Computed values

Task: estimate the PBEsol + Boltzmann transport with a constant relaxation time result for PdGa5 (space group I4/mcm, no. 140) (crystal structure from r2SCAN) (remark: the same calculation in r2SCAN missed its lab check on Hall coefficients for a constant mean free path; so anisotropic that a polycrystal's value can lie far from the mean).
Answer: low-field ordinary Hall constant at 295 K for a field applied along the a direction (positive if hole-like) 3.54 ×10⁻¹⁰ m³/C, low-field ordinary Hall coefficient RH at 295 K for B ∥ c 4.23 ×10⁻¹⁰ m³/C and directionally averaged low-field Hall coefficient R0 at T = 295 K 3.77 ×10⁻¹⁰ m³/C

Q: What does LAK + Boltzmann transport with a constant mean free path give for Nb5Sb4 (space group I4/m, no. 87) (crystal structure from r2SCAN) (remark: the same calculation in r2SCAN missed its lab check)?
A: The low-field ordinary Hall constant at 295 K for a field applied along the a direction (positive if hole-like) is -1.49 ×10⁻¹⁰ m³/C, the low-field ordinary Hall coefficient RH at 295 K for B ∥ c is -14.3 ×10⁻¹⁰ m³/C and the directionally averaged low-field Hall coefficient R0 at T = 295 K is -5.76 ×10⁻¹⁰ m³/C.

Q: What does LAK + Boltzmann transport with a constant relaxation time give for La2Ir3Ge5 (space group Ibam, no. 72) (relaxed using the r2SCAN functional, c the shortest axis and b the longest) (remark: the same calculation in r2SCAN missed its lab check on Hall coefficients for a constant mean free path)?
A: The low-field ordinary Hall constant at 295 K for a field applied along the a direction (positive if hole-like) is 4.38 ×10⁻¹⁰ m³/C, the low-field ordinary Hall constant at 295 K for a field applied along the b direction (positive if hole-like) is -1.77 ×10⁻¹⁰ m³/C, the low-field ordinary Hall coefficient RH at 295 K for B ∥ c is 16.4 ×10⁻¹⁰ m³/C and the directionally averaged low-field Hall coefficient R0 at T = 295 K is 6.35 ×10⁻¹⁰ m³/C.

Task: estimate the PBEsol + Boltzmann transport with electron-phonon scattering result for NaHg2 (space group P6/mmm) (remark: the same calculation in r2SCAN missed its lab check on Hall coefficients for a constant mean free path; the lattice has imaginary phonons at 295 K in one or more functionals; the phonons aren't converged).
Answer: low-field ordinary Hall constant at 295 K for a field applied along the a direction (positive if hole-like) -1.09 ×10⁻¹⁰ m³/C, low-field ordinary Hall coefficient RH at 295 K for B ∥ c -2.92 ×10⁻¹⁰ m³/C, directionally averaged low-field Hall coefficient R0 at T = 295 K -1.70 ×10⁻¹⁰ m³/C and Hall mobility μH limited by electron-phonon scattering (T = 295 K, from orientationally averaged quantities) 11 cm²/Vs

Task: estimate the PBEsol + Boltzmann transport with a constant mean free path result for LuRhGe (space group Pnma, no. 62) (geometry optimized at the r²SCAN level, axis convention b < a < c) (remark: the same calculation in r2SCAN missed its lab check).
Answer: low-field ordinary Hall constant at 295 K for a field applied along the a direction (positive if hole-like) 3.40 ×10⁻¹⁰ m³/C, low-field ordinary Hall constant at 295 K for a field applied along the b direction (positive if hole-like) 2.06 ×10⁻¹⁰ m³/C, low-field ordinary Hall coefficient RH at 295 K for B ∥ c -4.72 ×10⁻¹⁰ m³/C and directionally averaged low-field Hall coefficient R0 at T = 295 K 0.246 ×10⁻¹⁰ m³/C

Q: What does PBEsol + Boltzmann transport with a constant relaxation time give for HfRuSi (space group Ima2) (r2SCAN structure, axes c < a < b) (remark: the same calculation in r2SCAN missed its lab check on Hall coefficients for a constant mean free path; so anisotropic that a polycrystal's value can lie far from the mean)?
A: The low-field ordinary Hall constant at 295 K for a field applied along the a direction (positive if hole-like) is 7.67 ×10⁻¹⁰ m³/C, the low-field ordinary Hall constant at 295 K for a field applied along the b direction (positive if hole-like) is 3.10 ×10⁻¹⁰ m³/C, the low-field ordinary Hall coefficient RH at 295 K for B ∥ c is -2.95 ×10⁻¹⁰ m³/C and the directionally averaged low-field Hall coefficient R0 at T = 295 K is 2.60 ×10⁻¹⁰ m³/C.

Q: What does r²SCAN + SOC + Boltzmann transport with a constant relaxation time give for YCu2Sn2 (space group P4/nmm, no. 129) (crystal structure from r2SCAN) (remark: the same calculation in r2SCAN missed its lab check on Hall coefficients for a constant mean free path)?
A: The low-field ordinary Hall constant at 295 K for a field applied along the a direction (positive if hole-like) is 1.76 ×10⁻¹⁰ m³/C, the low-field ordinary Hall coefficient RH at 295 K for B ∥ c is 1.33 ×10⁻¹⁰ m³/C and the directionally averaged low-field Hall coefficient R0 at T = 295 K is 1.62 ×10⁻¹⁰ m³/C.

Q: What does PBEsol + Boltzmann transport with a constant relaxation time give for PdP3 (palladium triphosphide) (space group Im-3, no. 204) (crystal structure from r2SCAN) (remark: the same calculation in r2SCAN missed its lab check on Hall coefficients for a constant mean free path)?
A: The ordinary Hall coefficient R0 in the weak-field limit at 295 K (negative for electron-like carriers) is 4.12 ×10⁻¹⁰ m³/C.

Q: What does PBEsol + Boltzmann transport with a constant mean free path give for Cu3P (tricopper phosphide) (space group P-3m1, no. 164) (crystal structure from r2SCAN) (remark: the same calculation in r2SCAN missed its lab check; the lattice has imaginary phonons at 295 K in one or more functionals; a component's sign depends on the scattering that is assumed)?
A: The low-field ordinary Hall constant at 295 K for a field applied along the a direction (positive if hole-like) is 0.704 ×10⁻¹⁰ m³/C, the low-field ordinary Hall coefficient RH at 295 K for B ∥ c is 3.45 ×10⁻¹⁰ m³/C and the directionally averaged low-field Hall coefficient R0 at T = 295 K is 1.62 ×10⁻¹⁰ m³/C.

Q: What does PBEsol + Boltzmann transport with a constant mean free path give for Cr3Si-type triniobium aluminide (crystal structure from r2SCAN) (remark: the same calculation in r2SCAN missed its lab check; the lattice has imaginary phonons at 295 K in one or more functionals)?
A: The ordinary Hall coefficient R0 in the weak-field limit at 295 K (negative for electron-like carriers) is -1.74 ×10⁻¹⁰ m³/C.

Q: What does r²SCAN + Boltzmann transport with a constant relaxation time give for HfPtSi (space group Pnma, no. 62) (geometry optimized at the r²SCAN level, axis convention b < a < c) (remark: this method missed its lab check on Hall coefficients for a constant mean free path; its Fermi surface is small, so slight doping could change this greatly; the mean Hall coefficient's sign depends on the scattering that is assumed)?
A: The low-field ordinary Hall constant at 295 K for a field applied along the a direction (positive if hole-like) is -125 ×10⁻¹⁰ m³/C, the low-field ordinary Hall constant at 295 K for a field applied along the b direction (positive if hole-like) is 53.6 ×10⁻¹⁰ m³/C, the low-field ordinary Hall coefficient RH at 295 K for B ∥ c is 27.8 ×10⁻¹⁰ m³/C and the directionally averaged low-field Hall coefficient R0 at T = 295 K is -14.4 ×10⁻¹⁰ m³/C.

Q: What does r²SCAN + SOC + Boltzmann transport with a constant relaxation time give for K2Cu5Te5 (space group Cmcm, no. 63) (r²SCAN geometry, a < b < c setting) (remark: the same calculation in r2SCAN missed its lab check on Hall coefficients for a constant mean free path; without dispersion, so weakly bound layers or chains may lie too far apart; a component's sign depends on the scattering that is assumed; may not be converged; so anisotropic that a polycrystal's value can lie far from the mean; numerically unsure, as it hardly conducts in one direction)?
A: The low-field ordinary Hall constant at 295 K for a field applied along the a direction (positive if hole-like) is -116 ×10⁻¹⁰ m³/C, the low-field ordinary Hall constant at 295 K for a field applied along the b direction (positive if hole-like) is 26.6 ×10⁻¹⁰ m³/C, the low-field ordinary Hall coefficient RH at 295 K for B ∥ c is 3.71 ×10⁻¹⁰ m³/C and the directionally averaged low-field Hall coefficient R0 at T = 295 K is -28.6 ×10⁻¹⁰ m³/C.

Q: What does r²SCAN + Boltzmann transport with a constant mean free path give for TaIrTe4 (space group Pmn21) (r2SCAN structure, axes a < b < c) (remark: this method missed its lab check; without dispersion, so weakly bound layers or chains may lie too far apart; its Fermi surface is small, so slight doping could change this greatly; a component's sign depends on the scattering that is assumed; the bands' parts of the mean Hall coefficient nearly cancel, so unequal scattering could change even its sign; so anisotropic that a polycrystal's value can lie far from the mean)?
A: The low-field ordinary Hall constant at 295 K for a field applied along the a direction (positive if hole-like) is 537 ×10⁻¹⁰ m³/C, the low-field ordinary Hall constant at 295 K for a field applied along the b direction (positive if hole-like) is 119 ×10⁻¹⁰ m³/C, the low-field ordinary Hall coefficient RH at 295 K for B ∥ c is -209 ×10⁻¹⁰ m³/C and the directionally averaged low-field Hall coefficient R0 at T = 295 K is 149 ×10⁻¹⁰ m³/C.

Task: estimate the PBEsol + Boltzmann transport with a constant relaxation time result for Mo5SiB2 (molybdenum borosilicide) (space group I4/mcm, no. 140) (crystal structure from r2SCAN) (remark: the same calculation in r2SCAN missed its lab check on Hall coefficients for a constant mean free path).
Answer: low-field ordinary Hall constant at 295 K for a field applied along the a direction (positive if hole-like) -1.47 ×10⁻¹⁰ m³/C, low-field ordinary Hall coefficient RH at 295 K for B ∥ c -2.81 ×10⁻¹⁰ m³/C and directionally averaged low-field Hall coefficient R0 at T = 295 K -1.92 ×10⁻¹⁰ m³/C

Task: estimate the LAK + Boltzmann transport with a constant mean free path result for Lu3Pt4 (space group R-3) (r2SCAN structure) (remark: the same calculation in r2SCAN missed its lab check; the mean Hall coefficient's sign depends on the scattering that is assumed).
Answer: low-field ordinary Hall constant at 295 K for a field applied along the a direction (positive if hole-like) 2.75 ×10⁻¹⁰ m³/C, low-field ordinary Hall coefficient RH at 295 K for B ∥ c -2.29 ×10⁻¹⁰ m³/C and directionally averaged low-field Hall coefficient R0 at T = 295 K 1.07 ×10⁻¹⁰ m³/C

Task: estimate the r²SCAN + SOC + Boltzmann transport with a constant mean free path result for B32 LiGa (crystal structure from r2SCAN) (remark: the same calculation in r2SCAN missed its lab check; may not be converged).
Answer: ordinary Hall coefficient R0 in the weak-field limit at 295 K (negative for electron-like carriers) 6.53 ×10⁻¹⁰ m³/C

Task: estimate the r²SCAN + SOC + Boltzmann transport with a constant relaxation time result for MgPt5As (space group P4/mmm, no. 123) (crystal structure from r2SCAN) (remark: the same calculation in r2SCAN missed its lab check on Hall coefficients for a constant mean free path).
Answer: low-field ordinary Hall constant at 295 K for a field applied along the a direction (positive if hole-like) 6.89 ×10⁻¹⁰ m³/C, low-field ordinary Hall coefficient RH at 295 K for B ∥ c 1.37 ×10⁻¹⁰ m³/C and directionally averaged low-field Hall coefficient R0 at T = 295 K 5.05 ×10⁻¹⁰ m³/C

Q: What does LAK + Boltzmann transport with a constant relaxation time give for Re3Ge7 (space group Cmcm, no. 63) (r²SCAN geometry, a < b < c setting) (remark: the same calculation in r2SCAN missed its lab check on Hall coefficients for a constant mean free path; so anisotropic that a polycrystal's value can lie far from the mean)?
A: The low-field ordinary Hall constant at 295 K for a field applied along the a direction (positive if hole-like) is -62.6 ×10⁻¹⁰ m³/C, the low-field ordinary Hall constant at 295 K for a field applied along the b direction (positive if hole-like) is -13.0 ×10⁻¹⁰ m³/C, the low-field ordinary Hall coefficient RH at 295 K for B ∥ c is -5.95 ×10⁻¹⁰ m³/C and the directionally averaged low-field Hall coefficient R0 at T = 295 K is -27.2 ×10⁻¹⁰ m³/C.

Q: What does LAK + Boltzmann transport with a constant mean free path give for Ca7Ni4Sn13 (space group P4/m, no. 83) (crystal structure from r2SCAN) (remark: the same calculation in r2SCAN missed its lab check; so anisotropic that a polycrystal's value can lie far from the mean)?
A: The low-field ordinary Hall constant at 295 K for a field applied along the a direction (positive if hole-like) is 3.59 ×10⁻¹⁰ m³/C, the low-field ordinary Hall coefficient RH at 295 K for B ∥ c is 27.4 ×10⁻¹⁰ m³/C and the directionally averaged low-field Hall coefficient R0 at T = 295 K is 11.5 ×10⁻¹⁰ m³/C.

Task: estimate the r²SCAN + Boltzmann transport with a constant mean free path result for Lu5Ir2 (space group C2/c) (r2SCAN structure, axes b < c < a) (remark: this method missed its lab check).
Answer: directionally averaged low-field Hall coefficient R0 at T = 295 K -5.40 ×10⁻¹⁰ m³/C

Task: estimate the LAK + Boltzmann transport with a constant mean free path result for LaGeI (space group P-3m1) (r2SCAN structure) (remark: the same calculation in r2SCAN missed its lab check; without dispersion, so weakly bound layers or chains may lie too far apart; so anisotropic that a polycrystal's value can lie far from the mean; numerically unsure, as it hardly conducts in one direction).
Answer: low-field ordinary Hall constant at 295 K for a field applied along the a direction (positive if hole-like) -28.2 ×10⁻¹⁰ m³/C, low-field ordinary Hall coefficient RH at 295 K for B ∥ c -15.7 ×10⁻¹⁰ m³/C and directionally averaged low-field Hall coefficient R0 at T = 295 K -24.1 ×10⁻¹⁰ m³/C

Q: What does r²SCAN + Boltzmann transport with electron-phonon scattering give for Re3N (space group P-6m2, no. 187) (remark: this method missed its lab check on Hall coefficients for a constant mean free path)?
A: The low-field ordinary Hall constant at 295 K for a field applied along the a direction (positive if hole-like) is 0.225 ×10⁻¹⁰ m³/C, the low-field ordinary Hall coefficient RH at 295 K for B ∥ c is -1.56 ×10⁻¹⁰ m³/C, the directionally averaged low-field Hall coefficient R0 at T = 295 K is -0.370 ×10⁻¹⁰ m³/C and the Hall mobility μH limited by electron-phonon scattering (T = 295 K, from orientationally averaged quantities) is 2.6 cm²/Vs.

Q: What does r²SCAN + Boltzmann transport with a constant relaxation time give for ScNiGa2 (space group Cmcm, no. 63) (r2SCAN-relaxed structure, a < c < b) (remark: this method missed its lab check on Hall coefficients for a constant mean free path)?
A: The low-field ordinary Hall constant at 295 K for a field applied along the a direction (positive if hole-like) is 0.510 ×10⁻¹⁰ m³/C, the low-field ordinary Hall constant at 295 K for a field applied along the b direction (positive if hole-like) is 4.94 ×10⁻¹⁰ m³/C, the low-field ordinary Hall coefficient RH at 295 K for B ∥ c is 3.47 ×10⁻¹⁰ m³/C and the directionally averaged low-field Hall coefficient R0 at T = 295 K is 2.97 ×10⁻¹⁰ m³/C.

Q: What does PBEsol + Boltzmann transport with a constant relaxation time give for CrB-type YSi (space group Cmcm) (r2SCAN structure, axes c < a < b) (remark: the same calculation in r2SCAN missed its lab check on Hall coefficients for a constant mean free path; so anisotropic that a polycrystal's value can lie far from the mean)?
A: The low-field ordinary Hall constant at 295 K for a field applied along the a direction (positive if hole-like) is 0.884 ×10⁻¹⁰ m³/C, the low-field ordinary Hall constant at 295 K for a field applied along the b direction (positive if hole-like) is 6.20 ×10⁻¹⁰ m³/C, the low-field ordinary Hall coefficient RH at 295 K for B ∥ c is 4.33 ×10⁻¹⁰ m³/C and the directionally averaged low-field Hall coefficient R0 at T = 295 K is 3.81 ×10⁻¹⁰ m³/C.